Calculated properties

Task: estimate the HSEsol result for rock-salt ZrN (Fm-3m) (-1.5% biaxial strain in the (111) plane).
Answer: density of states within about 0.2 eV of the Fermi energy 0.278 states/eV per atom and mean carrier speed at the Fermi energy 11.70 10⁵ m/s

Q: What does OFR2 give for TaMo (Fd-3m)?
A: The density of states within about 0.2 eV of the Fermi energy is 0.708 states/eV per atom and the mean carrier speed at the Fermi energy is 6.754 10⁵ m/s.

Task: estimate the rev-vdW-DF2 result for NiAuSn (I4/mmm) (+1.5% uniaxial strain along [100], other dimensions held).
Answer: density of states within about 0.2 eV of the Fermi energy 0.680 states/eV per atom

Q: What does LDA give for MgTiN2 (I41/amd) (on the lattice of MgTaN2)?
A: The density of states within about 0.2 eV of the Fermi energy is 0.029 states/eV per atom.

Q: What does r2SCAN give for Hf2Mn3Fe (R-3m) (-1% uniaxial strain along [0001])?
A: The density of states within about 0.2 eV of the Fermi energy is 0.656 states/eV per atom, the degree of spin polarisation around EF is 40.80 % and the maximum atom-resolved spin moment is 2.025 μB.

Q: What does HISS+SOC give for Rh2CdHg3 (Cmmm) (-1.5% uniaxial strain along [010])?
A: The density of states within about 0.2 eV of the Fermi energy is 0.241 states/eV per atom, the strain energy per atom is 1.292 meV per atom and the axial stress under uniaxial loading (tensile positive) is -1.526 GPa.

Task: estimate the SCAN result for Hf2TaAl (P4/mmm).
Answer: density of states within about 0.2 eV of the Fermi energy 1.026 states/eV per atom and mean carrier speed at the Fermi energy 3.044 10⁵ m/s

Task: estimate the PBEsol+SOC result for ZrRuPdGa (I-4m2).
Answer: density of states within about 0.2 eV of the Fermi energy 0.309 states/eV per atom and mean carrier speed at the Fermi energy 6.119 10⁵ m/s

Task: estimate the HSE06 result for Ru2CuAl3 (Cmmm).
Answer: density of states within about 0.2 eV of the Fermi energy 0.207 states/eV per atom, GH 116.8 GPa, VRH-averaged elastic modulus E 290.8 GPa, ν (Hill average) 0.245, polycrystalline P-wave velocity 6.864 km/s and polycrystalline transverse sound velocity 3.988 km/s

Q: What does r2SCAN give for Cr2O (P-3m1) (remark: not the ground state; doubtful)?
A: The density of states within about 0.2 eV of the Fermi energy is 1.251 states/eV per atom and the mean carrier speed at the Fermi energy is 2.659 10⁵ m/s.

Task: estimate the r2SCAN+rVV10 result for MoNi3 (Pmmm) (on the lattice of MoPt3).
Answer: density of states within about 0.2 eV of the Fermi energy 1.391 states/eV per atom and mean carrier speed at the Fermi energy 2.460 10⁵ m/s

Task: estimate the rVV10 result for Ca2HgNSb (P4/mmm).
Answer: density of states within about 0.2 eV of the Fermi energy 0.321 states/eV per atom